PrNiSi2 (Amm2) by r²SCAN (remark: doubtful: the run may have ended in a false, metastable or unconverged electronic or spin state) → density of states N(E) averaged over approximately E_F ± 0.2 eV 1.199 states/eV per atom, average electron speed at the Fermi level 1.565 10⁵ m/s, spin polarization near the Fermi level 62.23 %
W5Cr (P4/mmm) by GGA-PBEsol → density of states N(E) averaged over approximately E_F ± 0.2 eV 0.535 states/eV per atom, G_H 145.1 GPa, Hill Young's modulus E_H 377.2 GPa, C11 533.9 GPa, C12 195.1 GPa, C13 210.4 GPa
Ti2CuAl3 (R-3m), ε_biax = +0.75% in the (11-20) plane by r²SCAN → density of states N(E) averaged over approximately E_F ± 0.2 eV 0.453 states/eV per atom, spin polarization near the Fermi level -40.45 %, highest spin magnetic moment among all atomic sites 0.817 Bohr magnetons, total energy per atom referenced to zero strain 1.520 meV atom⁻¹, average in-plane stress (tensile positive) 2.143 GPa
HfNi5 (Cmmm), ε_biax = -1.5% in the (100) plane by r2SCAN+SOC (remark: doubtful: the average over energy may be far from the value at the Fermi level itself, and can even change the other way) → density of states N(E) averaged over approximately E_F ± 0.2 eV 0.990 states/eV per atom
MoRu3Al2 (Cmmm) by LDA → density of states N(E) averaged over approximately E_F ± 0.2 eV 0.368 states/eV per atom
Ga2Al3N3P2 (R3m), P = 2.5 GPa by rVV10 → density of states N(E) averaged over approximately E_F ± 0.2 eV 0.078 states/eV per atom
WTi3C4 (I4/mmm) by r2SCAN+SOC → density of states N(E) averaged over approximately E_F ± 0.2 eV 0.283 states/eV per atom
Sc4AsSe3 (Cmmm), +3% biaxial strain in the (001) plane, other dimensions held by vdW-DF2 → density of states N(E) averaged over approximately E_F ± 0.2 eV 0.689 states/eV per atom, total energy per atom referenced to zero strain 18.00 meV atom⁻¹, average in-plane stress (tensile positive) 4.206 GPa